Calculated properties

formula; space group; case; theory; remark; result
zirconium diboride; P6/mmm, no. 191; Li diffusing by the vacancy mechanism, Zr sublattice, paired with V_Zr, rich limits at the elemental references or the onset of spontaneous vacancy formation, other compounds not considered; optB86b-vdW on r2SCAN geometries; "the same calculation in r2SCAN missed its lab check; may not be converged with the cell's size; a lower, disordered structure isn't counted; diffusion in real samples may be far faster"; "E_a for diffusion, equilibrium c_v, Zr-rich 10.29 eV; E_a for diffusion, equilibrium c_v, B-rich 7.13 eV"
bixbyite In2O3; Ia-3; Br on O's site, charge +2, spin 1/2, about C1 symmetry, nucleus: In with 4 O at 2.05 to 2.13 Å and 1 Br at 2.48 Å, 2.54 Å from the atom with the most spin; HSE06 hybrid DFT; the isotropic part lacks core polarization; "¹¹⁵In isotropic hyperfine constant -16.0 MHz; ¹¹⁵In anisotropic HF coupling A_aniso (A∥ = A_iso + 2A_aniso) -2.25 MHz"
gas-phase oxidative addition Rh(hfac)(CO)2 + N2H4 → Rh(hfac)(NH2)2(CO)2; -; hfac: hexafluoroacetylacetonate; PW6B95-D3(BJ)//ωB97X-D3(BJ); "the same calculation in ωB97M-V missed its lab check on activation energies; spin-contaminated"; enthalpy barrier at 298 K with respect to the free reactants on the singlet potential energy surface 186.2 kJ mol⁻¹
hydroxylated (-111) surface of monoclinic ZrO2 with 4.5 bridging OH groups per nm²; -; C atom (bonded to 2 H, C and P) of intact adsorbed BuPO3H2, surface coverage 0.75 nm⁻²; PBEsol ΔSCF on r2SCAN+rVV10 geometries; "not checked against measurements; at best metastable, as a reacted form is lower"; core-level C 1s binding-energy shift (relative to C bonded to 2 H, C and P in gaseous BuPO3H2) -0.89 eV
Mg on Ga's site with added H near the interface of Si3N4 on the polar faces of GaN; -; 3.2 Å inside GaN from interface 1, Si3N4/GaN on the (0001) Ga face; r2SCAN meta-GGA; "one site in one model; its depth differs with its charge; this method missed its lab check"; "N-H bond length, charge state 0 1.024 Å; harmonic N-H stretch frequency at charge 0 3376 cm⁻¹; anharmonic N-H stretch wavenumber, charge state 0 3217 cm⁻¹; harmonic N–deuterium stretch wavenumber, q = 0 2467 cm⁻¹; N-D stretch frequency including anharmonicity, defect charge 0 2382 cm⁻¹"
the aqueous equilibrium [Hf(C5H7O2)(OH)3(H2O)] + C5H8O2 ⇌ [Hf(C5H7O2)2(OH)2(H2O)] + H2O; -; ligand, in any protonation state: acetylacetonate; LC-ωPBE-D3(BJ)/SMD//B3LYP-D4 with no outer waters; not checked against measurements, and ωB97M-V/SMD's mean absolute error on binding constants is 9.3 log units; log10 equilibrium constant (25 °C) 1.0
bare AlN(10-10); -; recoil ejection of Al from the surface, kick 25° from the outward normal at a random open azimuth to the Al atom, which has 3 Al-N bonds to the surface and lies 0.21 Å below the highest atom, 0.93 nm² cell at 0 K, one trajectory after a recoil of 15.51 eV; r2SCAN molecular dynamics; -; "displacement of Al along the outward surface normal after 6.11 fs 0.57 Å; displacement of Al along the outward surface normal after 11.86 fs 1.06 Å; displacement of Al along the outward surface normal after 18.24 fs 1.55 Å; displacement of Al along the outward surface normal after 25.38 fs 2.02 Å; displacement of Al along the outward surface normal after 34.5 fs 2.56 Å; displacement of Al along the outward surface normal after 43.03 fs 3.00 Å"
gaseous Me-amd; -; name: the neutral radical of the N,N'-dimethylacetamidinato ligand; G0W0@ωB97X-D3(BJ)//ωB97X-D3(BJ); not checked against measurements; "binding energy of occupied level 1 counted down from the HOMO, degenerate levels counted once 9.4 eV; binding energy of occupied level 2 counted down from the HOMO, degenerate levels counted once 9.7 eV; binding energy of occupied level 3 counted down from the HOMO, degenerate levels counted once 10.0 eV; binding energy of occupied level 4 counted down from the HOMO, degenerate levels counted once 10.5 eV; binding energy of occupied level 5 counted down from the HOMO, degenerate levels counted once 10.9 eV; binding energy of occupied level 6 counted down from the HOMO, degenerate levels counted once 12.0 eV"
substitutional Mg on an Ga site near the amorphous HfO2/amorphous InGa3Zn2O8 interface; -; layer: amorphous InGa3Zn2O8, distance from interface 2: 0.5 Å, bonded atoms: 4 O; r2SCAN meta-GGA; "one site in one model; involves a charge at which the stack's own anions bond to each other; the same calculation in HSE06 missed its lab check"; spacing of the (q/q−1) and (q+1/q) charge transition levels, U_eff = ε(q/q−1) − ε(q+1/q), at q = 0 -0.42 eV
amorphous In-Zn oxide (In:Zn = 1:3); -; "In atom (with a share of the trapped electrons; neighbours O at 2.11, 2.21, 2.30 and 2.38 Å; nearest metal Zn at 2.86 Å; 1.42 Å from the defect) at an O vacancy with one H 4.1 Å away (charge -1; as H on metal; the missing O was bonded to 1 In and 3 Zn; the metals nearest to the vacant site are In at 1.4 Å, Zn at 1.8 Å, Zn at 2.1 Å, Zn at 2.7 Å and Zn at 3.3 Å)"; r2SCAN meta-GGA; "a learned potential made the glass; it may ionize in a larger cell; metals trap two of the electrons, and in HSE06 such forms are almost never as stable as charge +1"; sphere-projected s population difference for the same atom (defective minus defect-free) 0.11
iridium monosilicide; Pnma, no. 62; Zr diffusing by the vacancy mechanism, Ir-site species + V_Ir pair, cell setting with b < a < c; optB86b-vdW on r2SCAN geometries; "the same calculation in r2SCAN missed its lab check; may not be converged with the cell's size"; extrinsic diffusion activation energy (fixed vacancy concentration) 2.09 eV
Mg-Ti co-doped h-BN-like GaN (8.33% Mg, 8.33% Ti of cation sites), constrained to be planar; -; epitaxially strained to the (0001) plane of the wurtzite phase at -2% biaxial strain, single Ga40Mg4Ti4N48 SQS; r2SCAN+rVV10; not checked against measurements; energy referenced to the wurtzite film 574.0 meV per formula unit
reaction Rh(EtCp)(chd)* + O* → Rh(cyclo[CH2CHCHCHCHCH])(EtCp)* + OH* on Rh(211) precovered with 7.9 O per nm²; -; 1.78 nm² cell, chd: 1,3-cyclohexadiene; harmonic transition-state theory on RPBE//rev-vdW-DF2; "the layer rearranges into a higher form than its reference, and a lower one may exist; an adsorbate's ring lies on the surface, and has nearly left its metal; the surface itself rearranges; the barrier may be too low, as DFT didn't follow the whole path; may be too fast, as any rise to the separated fragments isn't counted"; "log10 of the forward reaction rate per site in s⁻¹ at unit coverages and 200 °C 7.7; log10 of the forward reaction rate per site in s⁻¹ at unit coverages and 300 °C 8.7; log10 of the forward reaction rate per site in s⁻¹ at unit coverages and 400 °C 9.3"
low-density amorphous InGaZnO4 (5.53 g/cm³); -; hydroxyl's O at interstitial H (charge +1); LAK with a full core hole on r2SCAN geometries; "such values missed their lab check; a learned potential made the glass; some sites aren't minima in HSE06; some sites include a lasting rearrangement of the glass"; "O K-edge XAS center-of-mass shift vs. the same atom with no defect (avg. of 37 sites) 0.88 eV; O K-edge absorption centroid shift relative to the same atom without the defect, minimum over 37 sites 0.45 eV; highest value over 37 sites of the oxygen K-edge X-ray absorption centroid shift, referenced to the same atom without the defect 1.33 eV; standard deviation (1σ) of the O K-edge absorption centroid shift over 37 sites 0.21 eV; mean O K-edge XAS centroid shift for the 7 sites bonded to 1 Ga and 2 Zn, relative to the same atom in the defect-free structure 0.73 eV; site-matched ΔE_c of the O K edge relative to the pristine host, averaged over 6 sites bonded to 2 In 0.92 eV"
molybdenum monocarbide; P-6m2, no. 187; Ir diffusing by the vacancy mechanism, Mo-site substitutional–vacancy pair, vacancy also on the Mo site; PBEsol on r2SCAN geometries; not checked against measurements; solute–vacancy binding enthalpy at 0 K (positive when the pair is bound) 0.51 eV
GaN (10-10) surface, NH2:Ga = 1:1 and H:N = 1:1 in the top layer, NH2 on Ga and H on N; -; reaction NH2* + N2H4 → NHNH2* + NH3 (surface group's replacement), surface cell area 0.99 nm²; HSE06-D3(BJ)//r2SCAN+rVV10; "not checked against measurements; a lower path may exist"; "activation barrier relative to the adsorbed state 1.92 eV; transition state energy with respect to the isolated reactants 1.32 eV; E_b,rev referenced to the adsorbed products 1.71 eV"
the gas-phase protolysis V(N(CH3)2)4 + CH3OH → V(N(CH3)2)3(CH3O) + HN(CH3)2; -; -; ωB97X-D3(BJ); -; "new V–O bond length in the first product 1.80 Å; Mayer bond order between the newly bonded V and O atoms in the first product 0.97; first product's Hirshfeld charge on vanadium 0.46 e; length of the newly formed H–N bond in the second product 1.01 Å; BO_Mayer(H–N) of the new bond in product 2 0.98"
zinc-blende indium(III) phosphide; F-43m, no. 216; point defect Cr_In, neutral defect with 3 unpaired electrons, concentration 1 × 10²⁰ cm⁻³; HSE06 (partly with r2SCAN force constants) + T-matrix and Boltzmann transport; "the same calculation in r2SCAN missed its lab check; leaves out scattering by the defect's spin or reorientation; rough, as its electronic state depends on the k-points; rough, as an atom is too loosely held to be harmonic"; "phonon thermal conductivity at 200 K 11.6 W/(m K); phonon thermal conductivity at 400 K 9.17 W/(m K); phonon thermal conductivity at 600 K 7.40 W/(m K)"
hydroxylated α-cristobalite SiO2(101) (single silanols, 4.9 OH/nm²); -; band of the Si-O stretch of OH bonded to Hf and Si (one mode per cell) at the reacting site after the step O-HfCl3* + MeOH → O-HfCl2(OMe)* + HCl (earlier: HfCl4 binds at O-H and loses Cl as HCl), 1.6 nm² supercell; r2SCAN+rVV10; the product may have lower forms; "mean internuclear distance r of the bonds taking part in the stretch 1.670 Å; longitudinal Cartesian force constant between the bonded atoms 19.5 eV/Å²"
the aqueous cleavage of the Si-N bond of SiF3-NHSiF3 (a cluster model of silicon nitride) by HF2⁻; -; 3 further explicit waters, etchant at 1 mol/L, an alternative to the lowest path found, associative path; PBE0-D3(BJ)/SMD//B3LYP-D4; "this method missed its lab check; ωB97M-V's Si-N barriers are far below those from measured etch rates"; ΔG‡ at 25 °C (maximum rise in G from the reactants or any prior minimum) 42.9 kJ mol⁻¹
Ge(100)-(2×1), with one F on each dimer atom; -; etch step (*Ge)2(*GeF)GeF + H2O(g) + H2O(g) → (*Ge)2(*GeF)Ge(OH) + HF(g) + H2O(g) (H2O replacing F, with a second H2O as the proton's relay), 1.28 nm² cell; r2SCAN+rVV10; -; "ZPE(TS) − ZPE(adsorbed reactant) -0.04 eV; ΔE_ZPE of the transition state vs. separated reactants 0.16 eV; ZPVE correction to ΔE_coads of the two molecules in the pre-reaction state 0.21 eV; ZPE correction to the reaction energy (separated reactants → separated products) -0.03 eV"
[Fe(C7H6N2)(H2O)5]3+ cation in aqueous media; -; "octahedral, sextet, ligand bound by 1 ring N, protonated at ring N; ligand, in any protonation state: benzimidazole"; ωB97M-V/SMD//B3LYP-D4 with no outer waters; -; "Fe–N(ring) Wiberg bond index 0.37; smallest Wiberg bond order among the Fe–OH2 bonds 0.21; WBI_max(Fe–OH₂) 0.25"
hexagonal germania; -; Y_Ge-Al_Ge associate, most stable geometry for each charge state; HSEsol; not checked against measurements; "(0/-) CTL above the VBM 3.08 eV; pressure coefficient of the (0/-1) charge transition level with respect to the valence band edge 51 meV/GPa; ∂(E_CBM − ε(0/-1))/∂P -6 meV/GPa"
bond scission in adsorbed H2O2 to give 2 OH* on Co(0001); -; -; rev-vdW-DF2; "this method missed its lab check; only an estimate, as no saddle converged"; "E_a from the adsorbed reactant 0.09 eV; apparent activation energy relative to the gas-phase reactant -0.48 eV"
bond-breaking step that turns adsorbed CH2CHNCCH2 into adsorbed CH2CNCCH2 plus hydrogen adatom on Co/Si-terminated CoSi2(110); -; -; RPBE//rev-vdW-DF2; the surface itself rearranges; E_a from the adsorbed reactant 0.86 eV
surface decomposition of SiCl2OH* to SiClOH* + Cl* on the Si termination of Mo5Si3(110); -; -; optB88-vdW//rev-vdW-DF2; the same calculation in rev-vdW-DF2 missed its lab check; E_a from the adsorbed reactant 0.53 eV
the aqueous cleavage of the Si-C bond of SiF3-CH2CH2SiH3 (a cluster model of SiC or SiCO) by HF2⁻; -; 3 further explicit waters, etchant at 1 mol/L, associative path; ωB97M-V/SMD//B3LYP-D4; this method missed its lab check; "electronic energy of the pre-reaction complex with respect to the separated reactants -28.5 kJ mol⁻¹; TS1 electronic energy relative to the free reactants (Si-F bond forms) -30.9 kJ mol⁻¹; first-intermediate (adduct) electronic energy relative to the free reactants -63.4 kJ mol⁻¹; electronic energy of transition state 2 with respect to the isolated reactants, Si-F formation and H transfer -35.6 kJ mol⁻¹; ΔE_elec of INT2 (adduct) vs. separated reactants -51.3 kJ mol⁻¹; relative electronic energy of TS3 (Si–C scission with H transfer, separated reactants = 0) 37.6 kJ mol⁻¹"
aqueous conversion of [Hf(C8H4O4)(OH)2(H2O)3] (capped trigonal prismatic, singlet, ligand bound by 2 carboxyl O) to [Hf(C8H4O4)(OH)2(H2O)2] (octahedral, singlet, ligand bound by 2 carboxyl O); -; "balanced by liquid water; ligand, in any protonation state: phthalate"; ωB97M-V/SMD//B3LYP-D4 with 12 explicit outer waters and a learned potential's vibrations; "not checked against measurements; unsure by about 10 kJ/mol"; Gibbs energy change under standard-state conditions at 25 °C 5.0 kJ mol⁻¹
monoclinic hafnia; -; V_O-C_O associate, O sites with 4 Hf ligands, mean bond length 2.20 Å, and 3 Hf ligands, mean bond length 2.08 Å, net spin moment 1 μB when the charge is +1 and 0 μB when it is 0; HISS; "one charge is never the lowest (negative U); such values missed their lab check"; "vertical PL energy, conduction band electron captured by the defect at q = +1 2.48 eV; optical ionization energy (vertical) for electron detrapping from charge 0 4.69 eV"
amorphous In-Ga-Zn oxide (In:Ga:Zn = 2:1:2); -; "Zn atom (bonded to 5 O; to 4 O without the defect; 3.27 Å from the defect) at an O vacancy with one H 3.2 Å away (charge -1; as H on metal; the missing O was bonded to 1 In, 1 Ga and 2 Zn; the metals nearest to the vacant site are Ga at 1.5 Å, In at 1.9 Å, Zn at 2.2 Å, In at 3.0 Å and In at 3.6 Å)"; HSE06 on r2SCAN geometries; "such values missed their lab check; a learned potential made the glass; metals trap two of the electrons, and in HSE06 such forms are almost never as stable as charge +1; the sign means little, as η is near 1"; ⁶⁷Zn quadrupolar coupling constant C_Q 19.0 MHz
reaction 1/2 [Cu(Me-amd)]2(g) + 3/2 N2O(g) → Cu(s) + CH3NC(CH3)NCO(g) + H2(g) + 3/2 N2(g) + 1/2 H2O(g); -; Me-amd: N,N'-dimethylacetamidinate; RPBE//rev-vdW-DF2; this method missed its lab check, putting depositions too far uphill; "ΔE_rxn (electronic) -2.95 eV; ΔG_rxn (200 °C, each gas at 1 bar) -4.72 eV; ΔG_rxn (300 °C, each gas at 1 bar) -5.03 eV; ΔG_rxn (400 °C, each gas at 1 bar) -5.34 eV"
SnF4(001); -; reaction Sn(C2H5)3* + F* + Zn(C2H5)2(g) → Sn(C2H5)4* + ZnF(C2H5)(g) at a top Sn atom (originally bonded to 6 F), 1.65 nm² cell; r2SCAN+rVV10; "not checked against measurements; a ligand is more a radical than an anion; a state is an ion pair, not a neutral adsorbed molecule; a state may be metastable; its electronic state is in doubt"; ligand uptake energy (negative = exothermic) 1.61 eV